First-principles data

| Crystal | Symmetry | Theory | m_e* [m₀] |
|---|---|---|---|
| rhombohedral As1 Au1 Ba2 | R-3m | SCAN+rVV10 | 0.27 |
| NaAgCdSiTe4 | I-4 | HISS | 0.17 |